According to HSE06+D3(BJ), a Mo vacancy near the interface of h-BN on monolayer MoS2 (3.1 Å into the monolayer MoS2 from interface 2, at a site bonded to 6 S) (remark: one site in one model; the carrier is trapped on other atoms nearby; not converged with the cell's size; a broken-symmetry spin state; this method missed its lab check) has a vertical level above valence band of monolayer MoS2 (charge +1 to 0) of 0.18 eV, a Franck-Condon relaxation energy in charge state 0 after the vertical transition from +1 of 0.08 eV, a vertical level above valence band of monolayer MoS2 (charge 0 to +1) of 0.07 eV, a Franck-Condon relaxation energy in charge state +1 after the vertical transition from 0 of 0.03 eV and a total mass-weighted displacement, +1/0 of 5.3 amu^½ Å.

According to r2SCAN on r2SCAN+rVV10 geometries, a Br atom (in Br2Si; bonded to Si) of reacted SiBr4 (split into Br2Si (on Ir) and 2 × Br (on Ir)) on clean Ir(111) surface (coverage 0.98 per nm²) (remark: other products may be lower) has a Bader charge on Br in the ground state of -0.65 e, a q_Bader(Br) with the core hole (hole charge included) of -0.02 e and a gain in QTAIM electron population of the adsorbate due to the core hole (exaggerates the charge transfer) of 0.89.

According to binary-encounter-Bethe (BEB) theory on Hartree-Fock orbitals with an ωB97M-V threshold, gaseous Ru(EtCp)Et(CO) (name: carbonyl(ethyl)(ethylcyclopentadienyl)ruthenium) (remark: not checked against measurements; Hartree-Fock's electronic state may differ from DFT's) has a total electron ionization cross section at 50 eV of 27.1 Å², a total electron ionization cross section at 70 eV of 29.0 Å², a total electron ionization cross section at 100 eV of 28.5 Å², a total electron ionization cross section at 200 eV of 23.0 Å², a total electron ionization cross section at 500 eV of 13.7 Å² and a total electron ionization cross section at 1000 eV of 8.33 Å².

At the a collision-limit estimate on ωB97M-V//PBE0-D3(BJ) level, the gas-phase reaction SnEt2 → SnEt + Et (remark: not checked against measurements) shows an upper limit of log10 k∞ (k∞ in s⁻¹) at 200 °C of -3.7, an upper limit of log10 k∞ (k∞ in s⁻¹) at 300 °C of 0.4 and an upper limit of log10 k∞ (k∞ in s⁻¹) at 400 °C of 3.3.

At the DFT-r2SCAN level, W at the coincidence interface of Mo(110) with Ru(0001) (one solute atom per 1.05 nm², matched at 15:16 surface cells, rotated by 24.7°, Ru strained by 3% and 0.9%) (remark: this method missed its lab check; an idealized interface, with no sites tried inside the Ru) shows a ΔW_sep per solute atom (Rice-Wang), solute on the Mo fracture surface, negative for embrittlement of 0.01 eV and a change in ideal work of separation per area, solute remaining on the Mo surface of 0.00 J/m^2.

According to rev-vdW-DF2, the reaction Si2H6* → 2 SiH3* on Si-terminated C54-TiSi2(111) precovered with 4.4 CH3CH(CH3)O per nm² (1.36 nm² cell) (remark: this method missed its lab check on clean surfaces' barriers; the surface itself rearranges; the layer rearranges into a lower form than its reference; an adsorbed state may be short-lived; the layer has a lower arrangement that the search missed; counts from the reactant's rearranged layer; the top may be too high, as its layer is in a higher form than the reactant's; the search may have missed a lower arrangement of the layer; only an estimate, as no saddle converged) has an activation energy from the adsorbed reactant of 1.30 eV.

At the HSE06//r2SCAN+rVV10 level, the reaction NH2(surface) + HF(g) → F(surface) + NH3(g) on AlN(10-10), with one NH2 on each top Al and one H on each top N, after replacing 6.5 NH2 per nm² by F (0.93 nm² cell) (remark: not checked against measurements) shows a ΔEr averaged over coverage from 0 to this value of -1.26 eV and an average reaction energy from 4.3 per nm² to this coverage of -1.01 eV.

According to r2SCAN+rVV10, the removal of one surface atom as H2O(g) on initially clean amorphous InGaZnO₄ after adsorption of 1.7 HBr/nm² (1.16 nm² cell) (remark: not checked against measurements; a rebuilt layer, which a real surface needn't reach; an upper bound; one patch of a glass that a learned potential made) has a ΔE_removal at the most favorable site found, with any ligands drawn from the surface of 2.38 eV.

At the r2SCAN with HSE06 band edges level, a substitutional Co impurity at the Ti site in tetragonal barium titanium oxide (space group P4mm, no. 99) (remark: the perfect host is probably unstable at 0 K; such peaks were too low in GaN; this method missed its lab check on levels) shows an emission peak energy for radiative electron capture in charge state -1 of 0.76 eV.

At the HSE06-D3(BJ)//r2SCAN+rVV10 level, the reaction O-WCl4* + AlMe3 → O-WMeCl3* + AlMe2Cl (ligand swap with a co-reactant; following O-H* + WCl5 → O-WCl4* + HCl; the grafted W is bonded to one O and one OH of the surface) on hydroxylated α-cristobalite SiO₂(101) with 4.9 single silanols per nm² (1.63 nm² cell) (remark: not checked against measurements) shows a precursor-state adsorption energy before reaction (negative = bound) of -1.20 eV, an E(separated products) − E(separated reactants) of -0.79 eV, a ΔE_rxn from the separated reactants to the separated products, at the most favourable site found of -0.71 eV, an energy of reaction from isolated reactants to adsorbed products, before any product desorbs of -2.09 eV and a desorption energy of the gaseous product of 1.30 eV.

At the PBE0-D3(BJ)//ωB97X-D3(BJ) level, the gas-phase ion-pair formation e⁻ + SiH3(OSiMe3) → SiH2(OSiMe3)⁺ + H⁻ + e⁻ (remark: not checked against measurements) shows a thermodynamic threshold energy at 0 K of 9.89 eV.

At the binary-encounter-Bethe (BEB) theory on Hartree-Fock orbitals with an ωB97M-V threshold level, gaseous Ir(Me-amd)(cod) (name: (1,5-cyclooctadiene)(N,N'-dimethylacetamidinato)iridium) (remark: not checked against measurements; Hartree-Fock's electronic state may differ from DFT's) shows a rate coefficient for ionization by electron impact (Maxwell–Boltzmann distribution, k_BT_e = 2 eV) of 1.9e-15 m³/s, a rate coefficient for ionization by electron impact (Maxwell–Boltzmann distribution, k_BT_e = 3 eV) of 1.1e-14 m³/s, a rate coefficient for ionization by electron impact (Maxwell–Boltzmann distribution, k_BT_e = 5 eV) of 6.1e-14 m³/s and a rate coefficient for ionization by electron impact (Maxwell–Boltzmann distribution, k_BT_e = 10 eV) of 2.9e-13 m³/s.

At the DFT (LDA) level, Ti-substituted Pca2₁ Hf₀.₅Zr₀.₅O₂, 6.25% of cation sites ((001) film at -2% biaxial strain, one quasi-random Hf15Zr15Ti2O64 cell, uniform polarization reversal through the tetragonal structure) (remark: not checked against measurements) shows a barrier height for polarization switching of 60.1 meV per formula unit, an end-point energy difference of the switching path (final minus initial) at fixed dopant arrangement of 2.5 meV per formula unit and a half the switched polarization along c of 63.4 μC/cm².

At the r2SCAN+rVV10 level, monoclinic P21/c HfO₂ with 6.25% cation-site Al doping and 1.56% of O sites vacant for charge compensation (clamped to the polar phase's (111) plane at +2% biaxial strain, in its own lowest orientation, one quasi-random Hf30Al2O63 cell) shows a mean atomic charge of Al from Bader analysis of 2.59 e, a mean atomic charge of Hf from Bader analysis of 2.72 e and a mean atomic charge of O from Bader analysis of -1.38 e.

At the r2SCAN+rVV10//rev-vdW-DF2 level, the reaction Co(iPr-amd)* → Co(CH3CH(CH3)NC(CH2)NCH(CH3)CH3)* + H* on Si-terminated CoSi2(111) (iPr-amd: N,N'-diisopropylacetamidinate) (remark: this method puts whole depositions too far uphill) shows a reaction energy at infinite separation of the adsorbed species of 0.34 eV.

At the ωB97M-V/SMD//B3LYP-D4 level, the second intermediate in the aqueous oxidation of the Ge-Si bond of Ge(OH)2F-SiH3 (a cluster model of SiGe) by H2O2 (3 further explicit waters, etchant at 1 mol/L, multistep oxidation; at this point: with the bond broken and nothing in its place) shows a q_IAO(central Ge) of 0.89 e and an IAO-derived partial atomic charge on the Si being displaced of 1.03 e.